Relaxed structures from a DFT study of Si3Ge (P-4m2) with N on 2.08% of the Ge sites (2.5×10²⁰ cm⁻³); ordered alloy, periodic array of neutral dopants, at the undoped r2SCAN lattice

They can include metastable forms, forms that only their symmetry keeps from distorting, and reference structures, such as a clean host or a free molecule. Many lattices were held, and may come from another functional.

A doped cell (47 Ge, 1 N and 144 Si atoms, net moment 1 μB), relaxed in r2SCAN on the undoped crystal's lattice:
192
Lattice="15.5421 0 0 0 15.5421 0 0 0 16.4779" pbc="T T T"
Ge 3.724 0.011 0.002
Ge 11.818 0.011 0.002
Ge 3.886 7.773 0
Ge 7.771 7.774 0
Ge 11.656 7.773 0
Ge 0 11.625 0.018
Ge 3.879 11.661 0.002
Ge 7.771 11.66 -0.001
Ge 11.663 11.661 0.002
Si 0 1.693 1.027
Si 3.886 1.939 1.397
Si 7.771 1.942 1.398
Si 11.656 1.939 1.397
Si 0 5.793 1.395
Si 3.886 5.826 1.4
Si 7.771 5.83 1.402
Si 11.656 5.826 1.4
Si 0 9.678 1.417
Si 3.885 9.714 1.403
Si 7.771 9.717 1.403
Si 11.657 9.714 1.403
Si 3.865 13.605 1.403
Si 7.771 13.604 1.401
Si 11.677 13.605 1.403
Si 0 13.478 1.504
Si 1.869 1.838 2.599
Si 13.673 1.838 2.599
Si 5.829 1.939 2.74
Si 9.713 1.939 2.74
Si 1.939 5.802 2.736
Si 5.829 5.83 2.747
Si 9.713 5.83 2.747
Si 13.604 5.802 2.736
Si 5.829 9.717 2.747
Si 9.713 9.717 2.747
Si 5.822 13.607 2.736
Si 9.72 13.607 2.736
Si 1.945 9.688 2.752
Si 13.597 9.688 2.752
Si 1.952 13.557 2.776
Si 13.59 13.557 2.776
Si 1.892 3.806 3.998
Si 13.65 3.806 3.998
Si 5.828 0 4.088
Si 9.714 0 4.088
Si 5.828 3.88 4.082
Si 9.714 3.88 4.082
Si 1.943 7.744 4.092
Si 13.599 7.744 4.092
Si 5.833 7.774 4.094
Si 9.709 7.774 4.094
Si 1.947 11.619 4.111
Si 13.595 11.619 4.111
Si 5.826 11.663 4.087
Si 9.716 11.663 4.087
Si 1.936 15.523 4.066
Si 13.606 15.523 4.066
Ge 3.849 3.844 5.434
Ge 11.693 3.844 5.434
Ge 7.771 -0.001 5.495
Ge 0 3.863 5.464
Ge 7.771 3.883 5.492
Ge 0 7.765 5.494
Ge 3.888 7.763 5.493
Ge 7.771 7.78 5.51
Ge 11.654 7.763 5.493
Ge 0 11.645 5.502
Ge 3.893 11.644 5.504
Ge 11.649 11.644 5.504
Ge 7.771 11.665 5.492
Ge 0 15.534 5.479
Ge 3.878 15.539 5.48
Ge 11.664 15.539 5.48
Si 0 1.933 6.884
Si 3.882 1.936 6.885
Si 7.771 1.941 6.9
Si 11.661 1.936 6.885
Si 0 5.81 6.876
Si 3.872 5.796 6.858
Si 7.771 5.823 6.899
Si 11.67 5.796 6.858
Si 0 9.707 6.906
Si 3.892 9.705 6.906
Si 7.771 9.733 6.915
Si 11.651 9.705 6.906
Si 0 13.597 6.893
Si 3.882 13.598 6.893
Si 7.771 13.602 6.905
Si 11.66 13.598 6.893
Si 1.941 1.942 8.232
Si 5.822 1.942 8.24
Si 9.72 1.942 8.24
Si 13.601 1.942 8.232
Si 1.944 5.824 8.22
Si 5.814 5.812 8.226
Si 9.728 5.812 8.226
Si 13.598 5.824 8.22
Si 1.947 9.718 8.245
Si 13.595 9.718 8.245
Si 1.941 13.603 8.239
Si 5.822 13.603 8.246
Si 9.72 13.603 8.246
Si 13.601 13.603 8.239
Si 5.823 9.728 8.264
Si 9.719 9.728 8.264
Si 1.939 0.005 9.584
Si 5.821 0.001 9.592
Si 9.721 0.001 9.592
Si 13.603 0.005 9.584
Si 1.945 3.889 9.571
Si 5.821 3.879 9.591
Si 9.721 3.879 9.591
Si 13.597 3.889 9.571
Si 1.944 7.768 9.573
Si 5.824 7.764 9.574
Si 9.718 7.764 9.574
Si 13.598 7.768 9.573
Si 1.943 11.665 9.59
Si 5.807 11.68 9.619
Si 9.735 11.68 9.619
Si 13.599 11.665 9.59
Ge 0 0.017 10.991
Ge 3.874 0.008 10.998
Ge 7.771 0.002 10.988
Ge 11.668 0.008 10.998
Ge 0 3.911 10.963
Ge 3.873 3.885 10.996
Ge 7.771 3.878 10.991
Ge 11.669 3.885 10.996
Ge 0 7.781 10.977
Ge 3.885 7.783 10.98
Ge 7.771 7.762 10.977
Ge 11.657 7.783 10.98
Ge 0 11.667 10.986
Ge 3.853 11.704 11.039
Ge 7.771 11.669 10.998
Ge 11.689 11.704 11.039
Si 3.869 1.939 12.409
Si 7.771 1.935 12.402
Si 11.673 1.939 12.409
Si 0 1.983 12.367
Si 0 5.845 12.38
Si 3.887 5.842 12.382
Si 7.771 5.826 12.388
Si 11.655 5.842 12.382
Si 0 9.724 12.385
Si 3.88 9.726 12.392
Si 7.771 9.712 12.383
Si 11.662 9.726 12.392
Si 0 13.609 12.389
Si 7.771 13.613 12.405
Si 3.825 13.66 12.473
Si 11.718 13.66 12.473
Si 5.817 1.941 13.741
Si 9.725 1.941 13.741
Si 1.909 1.971 13.746
Si 13.633 1.971 13.746
Si 5.827 5.831 13.73
Si 9.715 5.831 13.73
Si 1.946 5.863 13.719
Si 13.596 5.863 13.719
Si 1.938 9.74 13.735
Si 5.828 9.718 13.73
Si 9.714 9.718 13.73
Si 13.604 9.74 13.735
Si 5.814 13.613 13.747
Si 9.729 13.613 13.747
Si 1.841 13.695 13.846
Si 13.702 13.695 13.846
Si 5.755 0.004 15.092
Si 9.787 0.004 15.092
Si 1.94 3.926 15.055
Si 5.825 3.889 15.076
Si 9.717 3.889 15.076
Si 13.603 3.926 15.055
Si 1.943 7.794 15.074
Si 5.828 7.774 15.074
Si 9.714 7.774 15.074
Si 13.599 7.794 15.074
Si 1.928 11.682 15.088
Si 5.824 11.661 15.078
Si 9.718 11.661 15.078
Si 13.614 11.682 15.088
Si 1.583 0.146 15.229
Si 13.959 0.146 15.229
N 0 0.472 16.12
Ge 7.771 0.004 16.473
Ge 0 3.858 16.451
Ge 3.877 3.887 16.471
Ge 7.771 3.887 16.476
Ge 11.665 3.887 16.471
Ge 0 7.745 16.474

A doped cell (47 Ge, 1 N and 144 Si atoms), relaxed in r2SCAN on the undoped crystal's lattice:
192
Lattice="15.5421 0 0 0 15.5421 0 0 0 16.4779" pbc="T T T"
N 0 0 0
Ge 3.787 0 0.005
Ge 7.771 0 -0.001
Ge 11.755 0 0.005
Ge 3.881 3.881 0
Ge 7.771 3.886 0
Ge 11.661 3.881 0
Ge 0 7.771 0.001
Ge 3.886 7.771 0
Ge 7.771 7.771 0
Ge 11.656 7.771 0
Ge 3.881 11.661 0
Ge 7.771 11.656 0
Ge 11.661 11.661 0
Si 0 1.655 1.188
Si 0 13.887 1.188
Si 3.885 1.936 1.403
Si 7.771 1.941 1.401
Si 11.657 1.936 1.403
Si 0 5.782 1.394
Si 3.886 5.826 1.401
Si 7.771 5.829 1.405
Si 11.656 5.826 1.401
Si 3.886 9.716 1.401
Si 7.771 9.714 1.405
Si 11.656 9.716 1.401
Si 0 9.76 1.394
Si 3.885 13.607 1.403
Si 7.771 13.601 1.401
Si 11.657 13.607 1.403
Si 1.893 1.878 2.658
Si 5.83 1.939 2.745
Si 9.712 1.939 2.745
Si 13.65 1.878 2.658
Si 1.937 5.82 2.736
Si 5.829 5.828 2.749
Si 9.713 5.828 2.749
Si 13.605 5.82 2.736
Si 1.937 9.723 2.736
Si 5.829 9.714 2.749
Si 9.713 9.714 2.749
Si 13.605 9.723 2.736
Si 5.83 13.603 2.745
Si 9.712 13.603 2.745
Si 1.893 13.664 2.658
Si 13.65 13.664 2.658
Si 1.905 3.844 4.028
Si 13.637 3.844 4.028
Si 1.905 11.698 4.028
Si 13.637 11.698 4.028
Si 1.946 0 4.077
Si 5.83 0 4.092
Si 9.712 0 4.092
Si 13.597 0 4.077
Si 5.828 3.881 4.088
Si 9.714 3.881 4.088
Si 1.936 7.771 4.081
Si 5.831 7.771 4.096
Si 9.711 7.771 4.096
Si 13.606 7.771 4.081
Si 5.828 11.661 4.088
Si 9.714 11.661 4.088
Ge 0 0 5.48
Ge 3.884 0 5.489
Ge 7.771 0 5.499
Ge 11.658 0 5.489
Ge 0 3.875 5.477
Ge 3.859 3.861 5.455
Ge 7.771 3.881 5.496
Ge 11.683 3.861 5.455
Ge 0 7.771 5.492
Ge 3.88 7.771 5.487
Ge 7.771 7.771 5.511
Ge 11.663 7.771 5.487
Ge 0 11.667 5.477
Ge 3.859 11.681 5.455
Ge 7.771 11.661 5.496
Ge 11.683 11.681 5.455
Si 0 1.938 6.89
Si 3.88 1.941 6.891
Si 7.771 1.941 6.906
Si 11.662 1.941 6.891
Si 0 5.819 6.886
Si 3.872 5.811 6.872
Si 7.771 5.817 6.91
Si 11.67 5.811 6.872
Si 0 9.723 6.886
Si 3.872 9.731 6.872
Si 7.771 9.725 6.91
Si 11.67 9.731 6.872
Si 0 13.604 6.89
Si 3.88 13.601 6.891
Si 7.771 13.601 6.906
Si 11.662 13.601 6.891
Si 1.94 1.94 8.239
Si 5.821 1.942 8.244
Si 9.722 1.942 8.244
Si 13.602 1.94 8.239
Si 1.942 5.821 8.234
Si 5.811 5.811 8.239
Si 9.731 5.811 8.239
Si 13.6 5.821 8.234
Si 1.942 9.722 8.234
Si 5.811 9.731 8.239
Si 9.731 9.731 8.239
Si 13.6 9.722 8.234
Si 1.94 13.602 8.239
Si 5.821 13.6 8.244
Si 9.722 13.6 8.244
Si 13.602 13.602 8.239
Si 1.938 0 9.588
Si 5.819 0 9.592
Si 9.723 0 9.592
Si 13.604 0 9.588
Si 1.941 3.88 9.587
Si 5.811 3.872 9.606
Si 9.731 3.872 9.606
Si 13.601 3.88 9.587
Si 1.941 7.771 9.572
Si 5.817 7.771 9.568
Si 9.725 7.771 9.568
Si 13.601 7.771 9.572
Si 1.941 11.662 9.587
Si 5.811 11.67 9.606
Si 9.731 11.67 9.606
Si 13.601 11.662 9.587
Ge 0 0 10.998
Ge 3.875 0 11.001
Ge 7.771 0 10.986
Ge 11.667 0 11.001
Ge 0 3.884 10.989
Ge 3.861 3.859 11.023
Ge 7.771 3.88 10.99
Ge 11.681 3.859 11.023
Ge 0 7.771 10.978
Ge 3.881 7.771 10.982
Ge 7.771 7.771 10.967
Ge 11.661 7.771 10.982
Ge 0 11.658 10.989
Ge 3.861 11.683 11.023
Ge 7.771 11.663 10.99
Ge 11.681 11.683 11.023
Si 0 1.946 12.401
Si 3.844 1.905 12.45
Si 7.771 1.936 12.397
Si 11.698 1.905 12.45
Si 0 5.83 12.386
Si 3.881 5.828 12.39
Si 7.771 5.831 12.382
Si 11.661 5.828 12.39
Si 0 9.712 12.386
Si 3.881 9.714 12.39
Si 7.771 9.711 12.382
Si 11.661 9.714 12.39
Si 0 13.597 12.401
Si 3.844 13.637 12.45
Si 7.771 13.606 12.397
Si 11.698 13.637 12.45
Si 5.82 1.937 13.742
Si 9.723 1.937 13.742
Si 1.939 5.83 13.733
Si 5.828 5.829 13.729
Si 9.714 5.829 13.729
Si 13.603 5.83 13.733
Si 1.939 9.712 13.733
Si 5.828 9.713 13.729
Si 9.714 9.713 13.729
Si 13.603 9.712 13.733
Si 5.82 13.605 13.742
Si 9.723 13.605 13.742
Si 1.878 1.893 13.82
Si 13.664 1.893 13.82
Si 1.878 13.65 13.82
Si 13.664 13.65 13.82
Si 5.782 0 15.083
Si 9.76 0 15.083
Si 1.936 3.885 15.075
Si 5.826 3.886 15.077
Si 9.716 3.886 15.077
Si 13.607 3.885 15.075
Si 1.941 7.771 15.077
Si 5.829 7.771 15.073
Si 9.714 7.771 15.073
Si 13.601 7.771 15.077
Si 1.936 11.657 15.075
Si 5.826 11.656 15.077
Si 9.716 11.656 15.077
Si 13.607 11.657 15.075
Si 1.655 0 15.289
Si 13.887 0 15.289
Ge 0 3.787 16.473
Ge 0 11.755 16.473
